First-principles data

When a (0001) slab of hexagonal germanium(IV) oxide (t_film = 7.7 Å) is calculated with r2SCAN meta-GGA, the EA is 5.5 eV.

When a (100) slab of sodium lanthanum titanate (I4̄2m, tetragonal) (t_film = 10.9 Å) is calculated with PBEsol+U (remark: doubtful: it includes the strain energy of another functional's geometry), the surface formation energy is 1.3 J/m².